At the GGA-PBE level, As on the Ge site in ordered TiGe₀.₅Si₁.₅ (No. 20) (1/4 substitution) shows a density of states within about 0.4 eV of the Fermi level of 0.325 states/eV per atom.

According to GGA-PBE, a neutral Al-on-In antisite (next to 4 Al, 4 In and 4 Zr) in ordered ZrIn₁.₅Al₁.₅ (No. 115) (32-atom supercell) has a density of states within about 0.4 eV of the Fermi level of 0.486 states/eV per atom.

At the GGA-PBE level, CrTiCN (R3m) (under +2% of biaxial strain in the (0001) plane) (remark: not the ground state) shows a density of states within about 0.4 eV of the Fermi level of 0.529 states/eV per atom, a spin polarisation near the Fermi level of 37.71 % and a largest spin moment on one atom of 1.989 μB.

At the GGA-PBE level, a neutral Ti-on-Al antisite (site 1 of 3) in TiAl2 (Cmmm) (36-atom cell) shows a density of states within about 0.4 eV of the Fermi level of 0.588 states/eV per atom.